Simulation summary

diamond-cubic elemental silicon, interstitial O diffusion, net charge 0; HSE06 (remark: At the highest saddle the closed shell isn't the lowest electronic state); three-dimensional migration energy: 2.77 eV
LaSi₃N₅ (P2₁2₁2₁), La vacancy (Va_{La}) diffusion, ion charge: 3, path: the easiest; r2SCAN on a learned potential's paths; E_mig: 3.28 eV
cuprite red copper oxide, interstitial La diffusion, triply positive; r2SCAN (remark: The lowest form's or the saddle's largest moves, in the smaller cell and then in HSE06, add up to over 0.8 Å, so HSE06's value is less sure); three-dimensional migration energy: 0.32 eV
zinc blende aluminium arsenide, interstitial Br diffusion, singly positive; HSE06 (remark: not checked against measurements); three-dimensional diffusion barrier: 1.28 eV
HfO2 (Pca21), Cr migration by the interstitial mechanism, polar orthorhombic, charge 0, unpaired electrons: 2; r2SCAN (remark: If the spin changes on the way, to 4 unpaired electrons, the barrier in r2SCAN could be as low as 1.75 eV; If the spin changes on the way, to 4 unpaired electrons, the barrier in HSE06 could be as low as 1.60 eV); migration barrier along [0 0 1]: 2.30 eV; two-dimensional migration barrier ΔE_m in the (0 1 0) plane (upper limit): 2.51 eV; upper limit of the migration energy for three-dimensional diffusion: 3.48 eV
thoreaulite (SnTa₂O₆), interstitial Sn diffusion, ion charge: 2, path: the easiest; r2SCAN on a learned potential's paths; E_mig: 0.82 eV
rock salt magnesium monoxide, interstitial Ni diffusion, net charge 0; RPA+ on r2SCAN's orbitals (remark: this method missed its lab check); three-dimensional diffusion barrier: 0.51 eV
wurtzite aluminium nitride, interstitial Ni diffusion, net charge 0; RPA+ on r2SCAN's orbitals (remark: this method missed its lab check); migration barrier in the (0 0 1) plane: 0.95 eV